Calculated properties

Compound & System & Theory & Remark & Lower limit of log10 of the uptake rate on bare SiGe over that on SiO2 (400 °C) & Lower limit of log10 of the uptake rate on bare SiGe over that on SiO2 (500 °C) & Lower limit of log10 of the uptake rate on bare SiGe over that on SiO2 (600 °C) & Upper limit of log10 of the uptake rate on bare SiGe over that on SiO2 (400 °C) & Upper limit of log10 of the uptake rate on bare SiGe over that on SiO2 (500 °C) & Upper limit of log10 of the uptake rate on bare SiGe over that on SiO2 (600 °C) \\
\hline
bare Si0.5Ge0.5(100), with buckled dimers (p(2×2)) versus amorphous SiO2 with 4.1 OH per nm² & initial uptake of BCl3 with no inhibitor, at 10 Pa precursor & transition-state theory on HSE06-D3(BJ)//r²SCAN+rVV10 (no better than guessing on published processes) & r2SCAN+rVV10 missed its lab check on sticking probabilities; first steps on ideal surfaces, not a film's selectivity; one patch of a glass that a learned potential made; the limits are for a further step that takes 1 s or no time; the slab has a lower form; this approach missed its lab check on selectivity; uptake on bare SiGe may be too high & -0.7 & -2.1 & -3.2 & 0.8 & 1.1 & 1.4 \\